Simulation summary

| Compound | Case | Theory | Remark | Result |
|---|---|---|---|---|
| amorphous SiO<sub>2</sub> with 4.1 OH/nm² | reaction O-[C3H9Si]* + Si2Cl6 → O-Si(SiCl3)Cl2* + [C3H9Si]Cl at a full inhibitor layer of (dimethylamino)trimethylsilane (bound by SiMe3(NMe2) + H* → SiC3H9* + C2H7N; 2.8 per nm²), A = 1.45 nm² per cell | r2SCAN+rVV10 | not checked against measurements; an unconfirmed saddle; one patch of a glass that a learned potential made; the slab has a lower form | saddle-point energy relative to the isolated reactants 1.64 eV; activation barrier from the adsorbed state 2.14 eV |
| a-MoO<sub>3</sub> with 4.1 OH/nm² (Mo native oxide model) | reaction [C4H9S]* + MoCl5 → Cl* + [C4H9S]MoCl4 at a full inhibitor layer of butanethiol (bound by BuSH + OH* → C4H9S* + H2O; 4.1 per nm²), A = 1.46 nm² per cell | rev-vdW-DF2//r2SCAN+rVV10 | not checked against measurements; a lower path may exist; from a constrained structure, not a true saddle; one patch of a glass that a learned potential made | saddle-point energy relative to the isolated reactants 0.68 eV; activation barrier from the adsorbed state 1.37 eV |
| porous OSG (SiCOH) network of composition Si<sub>27</sub>C<sub>18</sub>O<sub>45</sub>H<sub>54</sub> with three Si atoms for every two methyl groups | reaction Si-CH3 + HCl → Si-Cl + CH4 of one molecule with one Si-CH3 bond, for one representative 1.84 Å Si–C bond, attacked Si coordinated by 3 O and 1 C, leaving C by 3 H and 1 Si, at 111°, 111° and 112° to the breaking bond | rev-vdW-DF2 on r2SCAN+rVV10 geometries | barely checked against measurements; the glass is a bond-switching model; probably about 0.2 eV too low, to judge by coupled cluster on molecules | E<sub>TS</sub> (vs. free gas + empty glass) 1.66 eV; reaction barrier measured from the molecule's most stable state beside the bond 1.97 eV |
| clean Ru(0001) | reaction RuO4 → RuO3* + O* at a full inhibitor layer of N,N-dimethylaniline (bound by PhNMe2 → C8H10N* + ½ H2; 1.9 per nm²), A = 1.57 nm² per cell | rev-vdW-DF2//r2SCAN+rVV10 | not checked against measurements; from a constrained structure, not a true saddle; other bonds change too; the inhibitors move aside, over an unknown barrier | saddle-point energy relative to the isolated reactants -2.04 eV; shift of the transition-state energy by the inhibitor, inhibited less uninhibited surface, each at its best site 2.49 eV |
| clean W(110) | reaction Hf(NEtMe)4 → Hf(NEtMe)3* + NEtMe* (Hf(NEtMe)4 = tetrakis(ethylmethylamido)hafnium) at a full inhibitor layer of ethanol (bound by EtOH → C2H5O* + ½ H2; 6.7 per nm²), less one molecule per cell,, A = 1.48 nm² per cell | r2SCAN+rVV10 | not checked against measurements; a higher saddle may lie on the way; from a constrained structure, not a true saddle; the reference layer relaxed to a lower form | saddle-point energy relative to the isolated reactants 2.69 eV; activation barrier from the adsorbed state 3.54 eV; shift of the transition-state energy by the inhibitor, inhibited less uninhibited surface, each at its best site 5.96 eV |
| amorphous HfO<sub>2</sub> with 6.7 OH/nm² | reaction O-[C3H9Si]* + MoO2Cl2 → O-MoOCl2(O[C3H9Si])* at a full inhibitor layer of (dimethylamino)trimethylsilane (bound by SiMe3(NMe2) + H* → SiC3H9* + C2H7N; 2.5 per nm²), less one molecule per cell,, A = 1.19 nm² per cell | optB88-vdW//r2SCAN+rVV10 | not checked against measurements; one patch of a glass that a learned potential made | saddle-point energy relative to the isolated reactants 0.53 eV; activation barrier from the adsorbed state 2.00 eV; energy change of reaction from isolated reactants to adsorbed products -1.43 eV |
| bare Cu(111) | reaction Hf(NMe2)4 → C8H23HfN4* + H* (by C-H scission; Hf(NMe2)4 = tetrakis(dimethylamido)hafnium) at a full inhibitor layer of hexanethiol (bound by HexSH → C6H13S* + ½ H2; 6.1 per nm²), less one molecule per cell,, 1.48 nm² cell | rev-vdW-DF2//r2SCAN+rVV10 | not checked against measurements; a structure isn't fully relaxed; a surface atom is drawn up, over an unknown barrier; from a constrained structure, not a true saddle; includes a rearrangement of the surface; the inhibitors move aside, over an unknown barrier | saddle-point energy relative to the isolated reactants 2.62 eV; activation barrier from the adsorbed state 3.14 eV |
| amorphous Si3N4 with 4.3 NH2 and 4.3 NH per nm² | reaction [C5H7O2]* + Mo(PhEt)2 → [C5H7O2]Mo(PhEt)* + PhEt (Mo(PhEt)2 = bis(ethylbenzene)molybdenum) at a full inhibitor layer of acetylacetone (enol) (bound by Hacac + NH2* → C5H7O2* + NH3; 3.4 per nm²), 1.16 nm² cell | HSE06-D3(BJ)//r2SCAN+rVV10 | not checked against measurements; from a constrained structure, not a true saddle; its edge-sharing tetrahedra may be unusually reactive; one patch of a glass that a learned potential made; the products lie above the transition state; the slab has a lower form | saddle-point energy relative to the isolated reactants 1.24 eV |
| hydroxylated monoclinic ZrO<sub>2</sub>(-111) with 4.5 bridging OH nm⁻² | reaction O-H* + Hf(NMe2)4 → O-Hf(NMe2)3* + HNMe2 (Hf(NMe2)4 = tetrakis(dimethylamido)hafnium) at a full inhibitor layer of trimethoxy(propyl)silane (bound by Si(nPr)(OMe)3 + H* → SiC5H13O2* + CH4O; 2.3 per nm²), A = 1.33 nm² per cell | ωB97M-V//r2SCAN+rVV10 | not checked against measurements; from a constrained structure, not a true saddle | saddle-point energy relative to the isolated reactants 2.96 eV; activation barrier from the adsorbed state 3.70 eV; shift of the transition-state energy by the inhibitor, inhibited less uninhibited surface, each at its best site 5.59 eV |
| amorphous Al<sub>2</sub>O<sub>3</sub> with 7.2 OH/nm² | reaction Ru(tmm)(CO)3 → Ru(tmm)(CO)2* + CO (Ru(tmm)(CO)3 = tricarbonyl(trimethylenemethane)ruthenium) at a full inhibitor layer of ethanol (bound by EtOH + OH* → C2H5O* + H2O; 5.4 per nm²), A = 1.11 nm² per cell | optB88-vdW//r2SCAN+rVV10 | not checked against measurements; from a constrained structure, not a true saddle; one patch of a glass that a learned potential made; the slab has a lower form | saddle-point energy relative to the isolated reactants 4.28 eV; activation barrier from the adsorbed state 5.03 eV; shift of the transition-state energy by the inhibitor, inhibited less uninhibited surface, each at its best site 3.71 eV |
| clean Co(0001) | reaction [C4H7O]* + HfCl4 → Cl* + [C4H7O]HfCl3* at a full inhibitor layer of butanal (bound by butanal → C4H7O* + ½ H2; 6.1 per nm²), A = 1.47 nm² per cell | r2SCAN+rVV10 | not checked against measurements; a higher saddle may lie on the way; the top may be a constrained point on the way into the layer | saddle-point energy relative to the isolated reactants 2.34 eV |
| amorphous MgAl2O4 | reaction Al-O + H2O → Al-OH + H-O of one molecule with one Al-O bond, at one 1.84 Å bond picked for a low transition state, with the attacked Al bonded to 5 O, and the leaving O to 2 Al and 1 Mg at angles of 94° and 141° to the bond | PBE0-D3(BJ) on r2SCAN+rVV10 geometries | barely checked against measurements; a learned potential made the glass; other bonds change too; probably about 0.2 eV too low, to judge by coupled cluster on molecules; the search is unsure in glasses with a metal; leaves out any barrier to the bond's final parting | E<sub>TS</sub> (vs. free gas + empty glass) -0.08 eV |
| pristine TiN(100) | reaction MoCl5 → MoCl5* (between the inhibitors) at a full inhibitor layer of aniline (bound by aniline → C6H6N* + ½ H2; 4.5 per nm²), A = 1.78 nm² per cell | optB88-vdW//r2SCAN+rVV10 | not checked against measurements; the top may be a constrained point on the way into the layer | saddle-point energy relative to the isolated reactants 0.20 eV |